DFT results

- WMoRuNi in Pmm2: r2SCAN unit cell dimension a 2.755 angstrom, lattice constant b 4.323 angstrom, c-axis length 4.685 angstrom, density 13.08 g/cm³, average distance from each atom to its closest neighbor 2.650 angstrom
- TaNb2WC4 in R3m, R3m order with 10% unlike pairs: r2SCAN (remark: doubtful) configurational energy relative to the ordered R3m structure containing 20% unlike pairs 10.70 meV/atom
- ordered Hg0.4Zn0.6Te in I-4m2, -1.5% biaxial strain in the (001) plane: rev-vdW-DF2 strain energy per atom 2.161 meV/atom, average in-plane normal stress (+ tensile, − compressive) -0.736 GPa
- Hf4InC2Sb in P-6m2, at 7.5 GPa: WC (remark: doubtful: the average over energy may be far from the value at the Fermi level itself, and can even change the other way) density of states within about 0.2 eV of the Fermi energy 0.332 states/eV per atom